We ran r2SCAN on Ti4WIr3 in I4/mmm and found that its Ti–Ir nearest-neighbor distance is 2.68 angstrom and its Ti–W nearest-neighbor distance is 2.69 angstrom.

We ran r2SCAN on Ge3 La1 Ta1 in P6₃/mmc, #194 and found that its mean imaginary dielectric constant ε₂ due to interband transitions at wavelengths of 800 to 2500 nm is 23.

We ran r2SCAN on B1 Ge3 Nb5 in P6₃/mcm, #193 and found that its average atomic basin volume of niobium from Bader analysis is 14.3 Å³, its average atomic basin volume of germanium from Bader analysis is 18.5 Å³ and its average atomic basin volume of boron from Bader analysis is 11.4 Å³.

When Mg6NbGa12 in R-3 is calculated with r2SCAN, the bare conduction-electron plasma energy Ep is 4.23 eV, the unscreened plasma energy (minimum over polarisation directions) is 4.04 eV, the lowest-energy plasmon is 13.94 eV, the plasmonic figure of merit −ε′/ε″ at 633 nm is 0.79, the fraction of incident sunlight absorbed by an opaque specimen is 22 % and the daylight transmittance of a 10 nm film is 11 %.

When Br9 Cs3 Mo2 in P6₃/mmc, #194 is calculated with r2SCAN+U+rVV10, the Curie-Weiss temperature θCW is -201 K.

When Ta2Si2O8(SO4) in Cc is calculated with r2SCAN, the shear modulus is 40.9 GPa, the tensile modulus is 105 GPa, the Poisson's ratio σ is 0.28, the D_calc is 4.26 g/cc, the bulk modulus −V(∂P/∂V) is 60.2 GPa and the universal anisotropy is 2.3.

We ran r2SCAN+rVV10 on Ag1 Br5 Cd1 Rb2 in Cmc2₁, #36 and found that its electron effective mass along a is 0.33 m_0, its electron effective mass along [010] is 0.41 m_0 and its me* along c is 0.44 m_0.

We ran r2SCAN on the 119Sn nuclear gamma resonance (NGR) spectrum of Bi1 Ir5 Sn6 in I4mm, #107 and found that its average isomer shift relative to CaSnO₃ or SnO₂ is 1.69 mm/s.